Simulation summary

| crystal | space group | theory | surface energy [J m-2] |
|---|---|---|---|
| Li1 O12 Pb8 Rb7(110) | No. 1 | r2SCAN | 0.4 |